Calculated properties

SCAN+rVV10 gives AlInSb2 (P-4m2) an alloy formation enthalpy from the F-43m parent compounds InSb and AlSb of 7.346 meV atom⁻¹.